Calculated properties

- MnP-type nickel monosilicide (001), 11.2 Å thin film: LDA (remark: doubtful: it includes the strain energy of another functional's geometry) surface energy σ 2.22 J m-2
- MgCuSn [F-43m]: LDA density of states within about 0.2 eV of the Fermi energy 0.321 states/eV per atom, mean Fermi velocity ⟨v$_F$⟩ 10.65 10⁵ m/s
- c-boron arsenide (110), 8.5 Å thin film: GGA-PBE surface energy σ 1.48 J m-2
- HgCdSTe [P3m1], (11-20) surface, 4.4 Å film: GGA-PBEsol ionization energy 5.55 eV
- BAlPSb [Pmm2], neutral B-on-P antisite, 32-atom cell, from the pure elements: GGA-PBE (remark: doubtful) ΔE$_f$ 0.25 eV
- PdSn$_4$ (001) [Ccce], 9.8 Å thin film: LDA (remark: doubtful) density of states within about 0.2 eV of the Fermi energy 0.585 states/eV per atom
- calcium sulfate (CaSO$_4$) [P6$_2$22], neutral vacancy on the Ca sublattice (V$_\text{Ca}$), 36-atom host supercell, chemical potentials taken from the elemental phases: GGA-PBE (remark: doubtful: it includes the strain energy of another functional's geometry) ΔE$_f$ 11.16 eV
- Ta2PdSe6, Cl substituting for Se (site 3 of 3) in a sheet, 16.7% Cl: GGA-PBE (remark: doubtful) work function Φ 4.78 eV
- Ta2Nb2AsP3 [C2]: PET-OMAD-S (machine-learned potential) bulk modulus B$_0$ 185 GPa
- K$_3$PtO$_2$ (100) [P4$_2$/mnm], 12.5 Å thin film: rev-vdW-DF2 calculated bandgap energy 0.00 eV
- Pb$_4$SnSe$_5$ (100) [I4/mmm], 8.6 Å thin film: GGA-PBEsol ionization energy 4.48 eV
- β-sodium disulfide (11-20) [P6$_3$/mmc], 6.7 Å thin film: PET-MAD-S 1.6 (machine-learned potential) surface energy σ 0.50 J m-2
- AlBN$_2$ [Cm]: PET-OMat-S (machine-learned potential) average volume per atom 8.8 A^3/atom
- BeZn2S2Se [Imm2], (010) surface, 11.1 Å film: GGA-PBE E$_{vac}$ − E$_{CBM}$ 3.16 eV
- platinum (Pt): r²SCAN (remark: doubtful) density of states within about 0.4 eV of the Fermi energy 1.453 states/eV per atom
- tantalum arsenide (TaAs) [I4$_1$md], Sb on the As site (Sb$_\text{As}$), on 1 of 18 sublattice sites: MACE-MPA-0+D3(BJ) (machine-learned potential) energy of substitution 1.61 eV
- TaSiC$_2$ [R3m]: r²SCAN (remark: doubtful: it includes the strain energy of another functional's geometry) formation enthalpy -0.02 eV/atom
- TaW$_5$Mo$_2$ [Pm], Fe on the W site (Fe$_\text{W}$) (next to 2 Mo and 6 W), on 1 of 20 sublattice sites: GGA-PBEsol energy of substitution 0.88 eV
- InGa2Al2As4P [Cm]: MACE-MPA-0 (machine-learned potential) G$_H$ 32.37 GPa, VRH Young's modulus 84.22 GPa, maximum zone-centre vibrational frequency of the computational cell 391.0 cm-1, energy of mixing ΔE$_{mix}$ (reference states: InGa$_2$Al$_2$As$_5$ and InGa$_2$Al$_2$P$_5$, both in space group Cm) 4.164 meV/atom, Hill-averaged Poisson ratio 0.301, empirically estimated Vickers hardness 4.888 GPa
- clausthalite (lead selenide), (110) surface, 10.8 Å thin film: GGA-PBE work function Φ 4.33 eV
- Ta2WS6 [Cm]: LDA density of states within about 0.2 eV of the Fermi energy 0.543 states/eV per atom
- Sr$_2$GaSbO$_6$ [P4/mbm], Si on the Ga site (Si$_\text{Ga}$), on 1 of 4 sublattice sites: GGA-PBEsol unit-cell edge length a 5.507 angstrom, unit-cell edge length c 8.036 angstrom, ⟨d$_{NN}$⟩ (dopant site, 6-fold coordination) 1.849 angstrom, volume change per atom -0.750 %
- SrCaPd$_2$In [Cc]: LDA average volume per atom 22.7 A^3/atom
- Zn$_4$ZrP$_2$As$_2$ [P4/mmm], Ge on the As site (Ge$_\text{As}$) (8-fold site), 25% Ge-doped: RPBE density of states within about 0.4 eV of the Fermi energy 0.214 states/eV per atom
- Rb5H4Cl [I4/mmm], (001) surface, 12.4 Å film: GGA-PBE slab thickness between the outermost nuclei 9.884 angstrom, min. internuclear distance 2.848 angstrom
- SnP [I4mm], (110) surface, 8.1 Å film: WC (remark: doubtful: it includes the strain energy of another functional's geometry) surface energy σ 0.60 J m-2
- zincblende Si$_{0.5}$Ge$_{0.5}$ (110), 11.9 Å film with H-terminated surfaces: LDA calculated lowest direct band-gap energy E$_{dir}$ 0.918 eV
- Zn2SSe [P3m1]: HSE calculated width of the largest electronic gap close to E$_F$ 2.732 eV, calculated HOMO-LUMO gap 2.732 eV
- PtPd$_2$Hg (010) [C2/m], 7.3 Å thin film: vdW-DF-C09 density of states within about 0.2 eV of the Fermi energy 1.083 states/eV per atom
- indium monotelluride (InTe), sheet: r²SCAN E$_{vac}$ − E$_{CBM}$ 3.65 eV
- CoB [Pnma], (010) surface, 6.1 Å film: GGA-PBEsol surface energy σ 3.48 J m-2
- ordered MgAl$_{0.5}$In$_{0.5}$ [P2/m], Zn on the Al site (Zn$_\text{Al}$), on 1 of 8 sublattice sites: r²SCAN+rVV10 density of states within about 0.4 eV of the Fermi energy 0.369 states/eV per atom